Computed values

- Pb3Ag2Zn2P4 [P-3m1]: HSE06 (remark: doubtful: it includes the strain energy of another functional's geometry) formation enthalpy 0.01 eV atom⁻¹
- Rh5PtNi4 [P3m1]: HSE12 calculated band-gap energy 0.00 eV